r2SCAN gives the (110) surface of ZrWO<sub>4</sub> (I4<sub>1</sub>/amd, no. 141) (7.0 Å thick layer) a N(E) within ~0.2 eV of E<sub>F</sub> of 0.429 states/eV per atom.
r2SCAN predicts that Sb replacing Zn (Sb<sub>Zn</sub>) (site 1 of 4) in Cd<sub>2</sub>Zn<sub>4</sub>SeTe<sub>5</sub> (P1, no. 1) (site fraction 1/8) has an a-axis length of 4.388 Å, a lattice parameter b of 7.625 Å, a c-axis length of 11.85 Å and a per-atom volume change ΔV/V<sub>0</sub> of 2.425 %.
r2SCAN gives Fe<sub>3</sub>Al<sub>2</sub>Ge (P6<sub>3</sub>/mmc, no. 194) a ΔE<sub>f</sub> of -0.12 eV/atom.
LDA gives Al<sub>5</sub>PSb<sub>4</sub> (I-4, no. 82) (remark: doubtful) an electron effective mass m* of 0.34 m_0.
r2SCAN gives Bi replacing Fe (Bi<sub>Fe</sub>) in iron trigallide (P4<sub>2</sub>/mnm, no. 136) (site fraction 1/8) (remark: doubtful) a substitution energy of 4.58 eV.
r²SCAN+D3(BJ) predicts that Na replacing Sr (Na<sub>Sr</sub>) in SrBi<sub>2</sub>O<sub>4</sub> (C2/m, no. 12) (site fraction 1/4) has a net spin magnetization integrated over the cell of 1 μB and a highest spin magnetic moment among all atomic sites of 0.432 μB.
mBEEF predicts that the neutral N interstitial (N<sub>i</sub>) in Sc<sub>3</sub>O (P6<sub>3</sub>22, no. 182) (O-rich case, periodic cell with 24 atoms) (remark: doubtful: it includes the strain energy of another functional's geometry) has a formation energy of -3.51 eV.
r2SCAN gives Au replacing Cu (Au<sub>Cu</sub>) (site 2 of 2) in MgCu<sub>2</sub>Zn<sub>10</sub> (P-1, no. 2) (site fraction 1/4) a N(E) within ~0.4 eV of E<sub>F</sub> of 0.264 states/eV per atom.